First-principles data

gaseous MoC4F6O4 in the saturated vapor over solid Mo2(O2CCF3)4, molecular crystal, space group P-1, 1 formula unit per primitive cell; r2SCAN-D4//rev-vdW-DF2 (remark: the same calculation in rev-vdW-DF2 missed its lab check on differences between like compounds; melting and decomposition are ignored; this method overstates metal-organics' vapor pressures, on average over tenfold; a very soft mode may overstate the entropy and pressure); mole fraction (at the temperature where the vapor pressure is 1 Torr): 9.5e-27